Simulation summary

Within hybrid DFT (HSE06), Si-site Mg next to a vacant Si site in 4H-SiC (4H polytype, charge +1, spin 3/2, on the quasi-cubic site of Si and the quasi-cubic site of Si, about C1 symmetry, nucleus: C with 4 Si at 1.88 to 1.90 Å, 2.94 Å from the atom with the most spin) (remark: a state with opposed spins is lower; the ground state is unsure) is found to have an isotropic ¹³C hyperfine coupling constant of 9.71 MHz, a dipolar ¹³C hyperfine coupling constant T (A∥ = a_iso + 2T) of 2.94 MHz, a Voronoi atomic spin population ρ of 0.094 electrons, a s-orbital spin population in the atom's PAW sphere of 0.006 electrons and a p contribution to the site's PAW-sphere spin magnetisation of 0.053 electrons.